Calculations on MgTi2CrPd2 in P4/mmm with DFT-r2SCAN yield a largest atomic moment of 1.85 μB, a magnetisation of 0.09 T, a size of the spin polarisation at Fermi level of 8 % and a lead of parallel spins over the best other order of 8 meV per magnetic atom. Calculations on K3Ni2F8 in Cmmm with r2SCAN+U yield a largest atomic moment of 1.72 μB, a magnetisation of 0.00 T and a lead of parallel spins over the best other order of -48 meV per magnetic atom. Calculations on LaThAl2 in Amm2 with DFT-r2SCAN yield a largest atomic moment of 0.21 μB, a magnetisation of 0.12 T, a size of the spin polarisation at Fermi level of 38 % and a lead of parallel spins over the best other order of 5 meV per magnetic atom. Calculations on RbCoFe3O7 in P3 with r2SCAN+U yield a largest atomic moment of 3.89 μB, a magnetisation of 0.00 T and a lead of parallel spins over the best other order of -310 meV per magnetic atom. With r2SCAN+rVV10, we obtain for Cs2TlFeF6 in Fm-3m a largest atomic moment of 4.01 μB, a magnetisation of 0.00 T and a lead of parallel spins over the best other order of -6 meV per magnetic atom. With DFT-PBE, we obtain for KF2 in P4/mmm a largest atomic moment of 0.48 μB and a magnetisation of 0.20 T. With r2SCAN+U, we obtain for Ni2Fe3F12 in C2/m (remark: the magnetic order is undecided) a largest atomic moment of 4.00 μB, a magnetisation of 0.57 T and a lead of parallel spins over the best other order of -35.6 meV per magnetic atom. Calculations on Ce2CrN3 in Immm with DFT-r2SCAN yield a largest atomic moment of 2.08 μB, a magnetisation of 0.00 T, a size of the spin polarisation at Fermi level of 0.0 % and a lead of parallel spins over the best other order of -222 meV per magnetic atom. Calculations on Li2NiTiO4 in I-4m2 with r2SCAN+U yield a largest atomic moment of 1.65 μB, a magnetisation of 0.00 T and a lead of parallel spins over the best other order of -68 meV per magnetic atom. With r2SCAN+rVV10, we obtain for FeCr(BO3)2 in P21/c a largest atomic moment of 3.93 μB, a magnetisation of 0.00 T and a lead of parallel spins over the best other order of -93 meV per magnetic atom. Calculations on CaGdCoO4 in I4mm with DFT-r2SCAN yield a largest atomic moment of 6.84 μB, a magnetisation of 0.00 T and a lead of parallel spins over the best other order of -1 meV per magnetic atom. With r2SCAN+U, we obtain for Co3Mn7O16 in Pm a largest atomic moment of 4.00 μB, a magnetisation of 0.61 T and a lead of parallel spins over the best other order of -38 meV per magnetic atom. With r2SCAN+U, we obtain for CePr2I2Br5 in I4/mmm (remark: 4f moments left out) a largest atomic moment of 1.44 μB, a magnetisation of 0.00 T, a size of the spin polarisation at Fermi level of 0.0 % and a lead of parallel spins over the best other order of -5.7 meV per magnetic atom. Calculations on NiSeO4·H2O in C2/c with r2SCAN+U yield a largest atomic moment of 1.72 μB, a magnetisation of 0.00 T and a lead of parallel spins over the best other order of -4 meV per magnetic atom. Calculations on Np2C in R-3m with r2SCAN+rVV10 yield a largest atomic moment of 1.25 μB, a magnetisation of 0.00 T, a size of the spin polarisation at Fermi level of 0.0 % and a lead of parallel spins over the best other order of -228 meV per magnetic atom. With r2SCAN+U, we obtain for MnFe2TcO6 in R32 a largest atomic moment of 4.03 μB, a magnetisation of 0.00 T and a lead of parallel spins over the best other order of -258 meV per magnetic atom.